Simulation summary

[rev-vdW-DF2] S_ad on TaSi2(10-12) (Si termination), 1.0 × 10¹⁴ S atoms/cm², lowest-energy position: maximum host-atom displacement Δr_max = 0.96 Å, elastic strain energy stored in the host lattice = 0.59 eV
[DFT (r2SCAN)] F_i defect in amorphous In-Ga-Zn oxide, cation ratio In:Ga:Zn = 1:2:1, site where it relaxes to a fluoride ion in the -1 charge state, d(F–Ga) = 2.03 Å, d(F–In) = 2.32, 2.58 Å, EF = EC, μ_F = ½E(F2) (remark: a learned potential made the glass; not checked against measurements; one site in one model): defect formation energy, q = -1 = -3.30 eV
[HSE06 on r2SCAN+rVV10 geometries] P21/c Hf0.75Zr0.25O2 with 3.12% of the cations replaced by Ti, zero external stress, random alloy modelled by one Hf23Zr8TiO64 SQS (remark: not checked against measurements): total energy difference with respect to the polar Pca2_1 polymorph = -69.4 meV per formula unit
[r2SCAN+rVV10] adsorbed palladium cluster of 3 atoms on single-layer MoSe2, most stable 3D or vertical isomer: minimum Pd-Pd interatomic distance in the cluster = 2.54 Å, d_min(Se_surf) = 2.35 Å, cluster net charge from Bader analysis = -0.02 e, net spin magnetisation of the cluster by Hirshfeld partitioning = 1.9 μB, cluster–support adhesion energy, E_adh (gas-phase cluster fixed in the adsorbed geometry as reference, positive for binding) = 2.38 eV
[harmonic transition-state theory on optB88-vdW//rev-vdW-DF2] SiHCl3* scission to SiCl3* + H* on Si-terminated ZrSi2 (021) (axis convention c < a < b) (remark: the same calculation in rev-vdW-DF2 missed its lab check on barriers): log10 of the forward rate constant in s⁻¹ at 200 °C = 10.0, log10 of the forward rate constant in s⁻¹ at 300 °C = 10.4, log10 of the forward rate constant in s⁻¹ at 400 °C = 10.6, base-10 logarithm of the per-site reverse rate constant in s⁻¹ at 300 °C and unit coverages = 0.1, log10 of the reactive sticking coefficient at 300 °C = -1.8
[r2SCAN+rVV10] F-covered Si0.5Ge0.5(100) surface (2×1, 1 F on each dimer atom), etch step (*Ge)(*Si)GeF2 + HF(g) → (*Ge)GeF3 + *SiH (HF breaking the Ge-Si back bond; once the site has reacted with 1 F2), at the Ge initially bonded to F at 1.72 and 1.78 Å, Si at 2.40 Å and Ge at 2.43 Å, breaking its 2.40 Å bond, 1.22 nm² cell (remark: one random arrangement of the alloy): r(Ge–F) (newly formed bond, product) = 1.71 Å, r(Si–H) (newly formed bond, product) = 1.49 Å
[DD-PBE0 on HSE06 geometries] ZB InP, As dopant on an In site, charge +1, spin 1/2, about Td symmetry, nucleus: In with 4 P at 2.55 to 2.61 Å, 2.61 Å from the atom with the most spin, mean of 12 alike: spin density integrated over the atom's Voronoi cell = 0.006 electrons
[harmonic transition-state theory on RPBE//rev-vdW-DF2] the reaction NiCp2* + H* → Ni(Cp)* + CpH* on Ni(111) (remark: the path may rise further; only an estimate, as no saddle converged): lg(kf/s⁻¹) at 200 °C, site-normalised, unit coverages = 3.1, lg(kf/s⁻¹) at 300 °C, site-normalised, unit coverages = 4.6, lg(kf/s⁻¹) at 400 °C, site-normalised, unit coverages = 5.7, base-10 logarithm of the per-site reverse rate constant in s⁻¹ at 300 °C and unit coverages = -2.5
[DD-r2SCAN + one-dimensional multiphonon theory with HSE06 coupling] c-BN, Co dopant on a B site, M_tot = 1 μ_B at q = +1, M_tot = 2 μ_B at q = 0 (remark: from an extrapolated curve; such values missed their lab check badly, and real capture can be far faster): direct multiphonon hole capture cross-section at 300 K, charge state 0 = 3.5e-17 cm²
[r2SCAN+rVV10] individual Al atom on the (110) surface of Nb (remark: this method missed its lab check on barriers): adatom migration barrier for hopping in the most favorable direction = 0.288 eV
[r2SCAN+rVV10//rev-vdW-DF2] elementary step CH2CCH* → CH2CC* + H* on the Al/Cu-terminated η2-CuAl(001) surface, with cell axes ordered b < c < a (remark: not checked against measurements): reaction energy at infinite separation of the adsorbed species = 0.63 eV
[DFT (r2SCAN)] cubic Al2Au (Fm-3m), free-standing [110] nanowire (d = 1.16 nm), wire stoichiometry Al16Au9, 25 atoms in the 1D unit cell (remark: not checked against measurements): formation energy per atom relative to the bulk compound at 0 K (chemical potential of excess atoms taken from gold metal) = 0.486 eV atom⁻¹, excess energy normalised by nominal surface area (T = 0 K, extra atoms referred to gold metal) = 1.25 J/m2
[r2SCAN+rVV10] Mg_3/TiO2(110) (rutile, clean surface), unreacted with the surface (remark: this method missed its lab check; depends on the slab's thickness): energy of the heaped or upright form relative to the flat-lying form = 1.03 eV
[r2SCAN+rVV10] (101)-oriented alpha-cristobalite SiO2 with a silanol number of 4.9 OH/nm2 (all single silanols), reaction O-GeI3* + H → O-GeI2* + HI (ligand's removal by a hydrogen atom; following O-H* + GeI4 → O-GeI3* + HI; the grafted Ge is bonded to one O of the surface), periodic cell with a 1.63 nm² cross section (remark: not checked against measurements): final-state energy with the by-product desorbed, referenced to the isolated reactants = -0.66 eV, reaction energy from isolated reactants to adsorbed products (before desorption) = -1.03 eV, ΔE_des (gaseous product) = 0.36 eV
[rev-vdW-DF2//r2SCAN+rVV10] (0001)-oriented β-Si3N4 covered by OH and NH species at respective areal densities of 6.0 and 6.0 per nm², etch step (*N)2(*NH)SiF + HF(g) → (*N)(*NH)SiF2 + *NH (HF breaking the Si-N back bond (to *N)), periodic slab with a lateral area of 1.50 nm² (remark: r2SCAN+rVV10 missed its lab check on barriers; a higher saddle may lie on the way; the saddle may be that of another motion; the surface is metastable, as it has a lower form): forward barrier from the adsorbed state = 1.28 eV
[PBEsol on r2SCAN geometries] trigonal NTa2 (P-31m), K dopant on a Ta site, rich limits from the elemental reference phases or the onset of spontaneous vacancy formation, neglecting secondary compound phases (remark: not checked against measurements): heat of solution of bulk potassium at the Ta-rich limit = 5.32 eV, heat of solution of bulk potassium at the N-rich limit = 3.74 eV
[RPBE at r2SCAN's lattice] hexagonal La2O3 (P-3m1), N–Si defect pair (N_O–Si_La), charge +3, at a 4-fold site of O, C1 symmetry, local vibrational mode: the highest of 5, mainly a stretch of O-N (remark: its lab check passed, but had no case like this): ν_harm = 1042 cm⁻¹
[r2SCAN+rVV10] zincblende ZnS(110) surface with one H2S adsorbed per surface Zn atom and 1/3 of the molecules dissociated to SH + H, band of the S-H stretch of hydrogen-bonded SH2 bonded to Zn (the lower in wavenumber of 2 such; one mode per cell) at the reacting site after the step S-H* + MoO2Cl2 → S-MoO2Cl* + HCl, lateral cell size 1.2 nm² (remark: the product may have lower forms; rough for a hydrogen-bonded group): Morse estimate of the anharmonic vibrational wave number = 2082 cm⁻¹
[PBEsol on HSE06 geometries] 4H-CSi (P63mc), Cd dopant on a Si site, 4H polytype, charge 0, spin 1, on the hexagonal site of Si, about Cs symmetry, nucleus: Cd with 4 C at 2.11 to 2.20 Å, part of the defect, 2.18 Å from the atom with the most spin: spin density integrated over the atom's Voronoi cell = 0.151 electrons
[transition-state theory on r2SCAN+rVV10] non-crystalline ZnSnO3, reaction Sn-O + NH3 → Sn-NH2 + H-O of one molecule with one Sn-O bond, at a representative 2.06 Å Sn–O bond, with the attacked Sn coordinated by 6 O, and the leaving O by 2 Zn and 2 Sn at 91°, 98° and 104° to that bond (remark: not checked against measurements; a learned potential made the glass; other bonds change too; may be several orders of magnitude too high; the search is unsure in glasses with a metal; rough, as the saddle's unstable mode wasn't resolved; the attacked bond doesn't fully break; includes a lasting rearrangement of the glass; no tunnelling or back reaction): log10 of the reaction rate per bond in s⁻¹ at 25 °C, in equilibrium with the gas at 1 bar = -31.1
[hybrid DFT (HSE06)] rutile GeO2 (P42/mnm), Ir dopant on a Ge site, charge 0, spin 1/2, about D2h symmetry, nucleus: Ge with 6 O at 1.88 to 1.91 Å, 3.44 Å from the atom with the most spin, mean of 4 alike (remark: the isotropic part lacks core polarization): isotropic hyperfine coupling A_iso of the ⁷³Ge nucleus = 0.88 MHz, ⁷³Ge axial hyperfine parameter b (defined by A∥ = a + 2b) = -0.04 MHz
[r2SCAN+rVV10] lone Al adatom at a square-microfaceted A step on Ir(111): distance to the closest Ir atom at the foot of the step = 2.49 Å, Bader charge at the step's foot = 1.73 e, absolute Hirshfeld spin moment at the foot of the step = 0.00 μB
[hybrid DFT (HSE06)] N-decorated O vacancy near the interface of amorphous HfO2 on amorphous SiO2, 0.8 angstroms inside the SiO2 (amorphous) from interface 1 (remark: one site in one model): integrated spin density in charge state -1 = 0.00 μB, N–Si bond length, the shortest bond of the N atom, in charge state -1 = 1.660 Å, net atomic charge on the N atom from IAO population analysis, charge state -1 = -1.15 e
[PBEsol ΔSCF on r2SCAN+rVV10 geometries] fluorinated wurtzite ZnO(10-10), with 11.9 F per nm², surface F atom (bonded to Zr of the adsorbate; 0.1 Å below the adsorbate-free surface's top heavy atom; one of 2 alike) beside reacted ZrCl4 (split into Cl3F2Zr (with F2 from the slab, on O and Zn) and Cl (on Zn)), coverage 0.75 per nm² (remark: its lab check passed, but had no case like this; the surface is metastable, as it has a lower form; other products may be lower): binding energy Eb of the fluorine 1s level with respect to the vacuum level of the surface without adsorbates (calibrated to one measured line) = 691.07 eV